Simulation summary

At the RPBE//rev-vdW-DF2 level, the reaction Rh(acac)(cod)* + O* → Rh(CH3C(O)CHC(CH2)O)(cod)* + OH* on Rh(211) (acac: acetylacetonate, cod: 1,5-cyclooctadiene) (remark: the barrier may be too low, as DFT didn't follow the whole path; the barrier may be far too high, as the path may not begin at the reactant's lowest pose) shows an E_TS − E_IS, with the reactants adsorbed separately as the initial state of 1.27 eV. According to RPBE//rev-vdW-DF2, the step from cyclo[CCH2CH2CHCHCH2CH2CH]* and O* (initial state) to cyclo[CCCH2CH2CHCHCH2CH2]* and OH* (final state) on the Ir(100) facet has an E_TS − E_IS, with the reactants adsorbed separately as the initial state of 0.27 eV.